a-SiO2 (4.1 OH/nm²), RuO4 adsorbed on a full inhibitor layer of butanoic acid (bound by nPrCOOH + OH* → C4H7O2* + H2O; 3.4 per nm²), less one molecule per cell,, in-plane cell area 1.45 nm²
functional: r2SCAN+rVV10
remark: not checked against measurements; one patch of a glass that a learned potential made; the slab has a lower form
molecular adsorption energy (negative if bound): -0.58 eV

monoclinic (P21/c) Hf0.5Zr0.5O2 with Ga on 12.5% of the cation sites and Nb on 12.5% of the cation sites, stress-free, one quasi-random Hf12Zr12Ga4Nb4O64 cell
functional: r²SCAN
remark: not checked against measurements
energy relative to the polar Pca21 phase: -50.4 meV per formula unit

N-doped SiGe (F-43m, 8.7×10²⁰ cm⁻³, 3.7% of Ge sites substituted), alloy with chemical order, periodic uncharged dopants, r2SCAN-optimized lattice of the undoped material, site-symmetry group 3m, spin-orbit effects ignored
functional: TASK on r2SCAN geometries
remark: not checked against measurements; another form is close in energy, and other methods may prefer it; the conduction band edge is ill-defined
shift on doping of the lowest level into which the conduction band edge splits (majority spin): -0.188 eV
spectral weight of the lowest level into which the conduction band edge splits (majority spin): 45 %
shift on doping of the second-lowest level into which the conduction band edge splits (majority spin): 0.167 eV
spectral weight of the second-lowest level into which the conduction band edge splits (majority spin): 38 %
shift on doping of the third-lowest level into which the conduction band edge splits (majority spin): 0.484 eV
spectral weight of the third-lowest level into which the conduction band edge splits (majority spin): 8 %

amorphous InGaZnO4 quenched at 270 K/ps, O atom (bonded to 1 In and 2 Ga; 3.10 Å from the defect) at an O vacancy (charge 0; the missing O was bonded to 3 In and 1 Ga; nearest metals In at 1.5 Å, In at 2.1 Å, In at 2.4 Å, Ga at 2.8 Å and In at 3.7 Å)
functional: HSE06 on r2SCAN geometries
remark: such values missed their lab check; a learned potential made the glass
quadrupole coupling C_Q of ¹⁷O: 5.51 MHz

one Rh atom on free-standing monolayer 1H-MoS2 with one S vacancy in the upper face, at 4% biaxial tension, where it lands from above
functional: r2SCAN+rVV10
Bader charge of Rh: -0.17 e
Hirshfeld moment of Rh: 0.68 μB
net spin moment: 1 μB
shortest Rh-Mo distance: 2.50 Å

cristobalite-like germanium diselenide in I-42d, B_Se center
functional: DD-RSH-CAM
remark: this charge state isn't settled
distance from the B atom to its nearest neighbour, Se (charge -1): 1.91 Å
displacement of the B atom from the lattice site (charge -1): 1.31 Å
distance from the B atom to its nearest neighbour, Se (charge -3): 1.84 Å
displacement of the B atom from the lattice site (charge -3): 0.49 Å

diamond cubic silicon, S_Si–Pt_Si pair, charge +2, atom: Si with 3 Si at 2.34 to 2.36 Å and 1 S at 2.35 Å, 2.4 Å from the defect
functional: HSE06 ΔSCF on r2SCAN geometries
remark: such values missed their lab check; one k-point can split like atoms by about 0.3 eV; the frozen core may make Si's shifts 10 to 20% too large
core-level Si 2p binding-energy shift (relative to the perfect crystal): 1.52 eV

gas-phase reaction SiHMe(OEt)2 + NH3 → SiHMe(NH2)(OEt) + EtOH
functional: ωB97M(2)//PBE0-D3(BJ)
remark: not checked against measurements; the barrier from the reactants' complex may be much higher
activation enthalpy at 298 K (one step, from separated reactants): 116.8 kJ/mol

rhodium in Fm-3m, bound vacancy–phosphorus pair, P coordinated by 12 Rh, vacancy formation energy included, P referenced to gas-phase P2
functional: PBEsol on rescaled r2SCAN geometries
remark: not checked against measurements; it has a very soft mode at the vacancy, so its vibrations are rough
solution energy (with zero-point energy from r2SCAN): -1.55 eV

amorphous InGaZnO_x (In/Ga/Zn molar ratio 4/1/1), O atom (bonded to 2 In and 1 Ga; 3.33 Å from the defect) at an O vacancy (charge +2; the missing O was bonded to 2 In and 2 Ga; nearest metals Ga at 2.2 Å, In at 2.3 Å, In at 2.5 Å, Ga at 2.8 Å and Zn at 3.3 Å)
functional: HSE06 on r2SCAN geometries
remark: such values missed their lab check; a learned potential made the glass; includes a lasting rearrangement of the glass
quadrupole coupling C_Q of ¹⁷O: 4.27 MHz

Cu native-oxide surrogate, Cu2O(100) with 5.6 bridging OH per square nanometer, reaction Mo(MeCp)(CO)2(NO) → Mo(CO)2(NO)* + MeCp* (Mo(MeCp)(CO)2(NO) = dicarbonyl(methylcyclopentadienyl)(nitrosyl)molybdenum), in-plane cell area 1.43 nm²
functional: optB88-vdW//r2SCAN+rVV10
remark: r2SCAN+rVV10 missed its lab check on barriers
activation barrier (from the adsorbed state): 1.85 eV
transition-state energy (relative to the separated reactants): 0.91 eV

conversion of MoO2Br2* and H* into MoO2Br* and HBr* over the silicon-terminated (10-11) facet of hexagonal MoSi2
functional: optB88-vdW//rev-vdW-DF2
remark: this method puts whole depositions too far uphill
reaction energy (each species adsorbed separately): 1.06 eV

osmium in P63/mmc, freestanding 0.81-nm-diameter nanowire oriented along the [2-1-10] direction, 10 atoms per unit cell
functional: r²SCAN
remark: magnetic here, unlike the bulk, perhaps spuriously
mean change in bond length on relaxing from the ideal cut: -2.5 %
largest distance between nuclei across the wire: 7.2 Å

NH2/NH-terminated β-Si3N4(0001) (6.0 NH2 nm⁻², 6.0 NH nm⁻²), reaction N-H* + N-SiH(NMe2)2* → (N)2SiH(NMe2)* + HNMe2 (later ligand exchange; following N-H* + SiH(NMe2)3 → N-SiH(NMe2)2* + HNMe2; the grafted Si is bonded to one NH of the surface), in-plane supercell area 1.50 nm²
functional: r2SCAN+rVV10
remark: may be largely strain
zero-point correction to the reaction energy (to the separated products): -0.04 eV

zinc-blende GaAs in F-43m, Cl on As's site, charge +2, no free-carrier scattering, 1e20 defects/cm³
functional: r2SCAN + T-matrix and Boltzmann transport
remark: this method missed its lab check on dopants that give free carriers; the defect's scattering is probably a little low; rough, as a distortion around the defect is nearly unstable
mean phonon-defect scattering rate from the force-constant change alone (0.5 THz): 0.18 ns⁻¹
mean phonon-defect scattering rate from the force-constant change alone (1 THz): 5.4 ns⁻¹
mean phonon-defect scattering rate from the force-constant change alone (1.5 THz): 190 ns⁻¹
mean phonon-defect scattering rate from the force-constant change alone (2 THz): 25 ns⁻¹
mean phonon-defect scattering rate from the force-constant change alone (3 THz): 28 ns⁻¹
mean phonon-defect scattering rate from the force-constant change alone (4 THz): 120 ns⁻¹

otherwise H-covered Si(001)-2×1, reaction I* + H* → HI(g) (recombinative desorption) at the two atoms of one dimer (Ge-I and Ge-H), 2.36 nm² cell
functional: RPBE//r2SCAN+rVV10
remark: not checked against measurements
reaction energy (to the separated products): 1.79 eV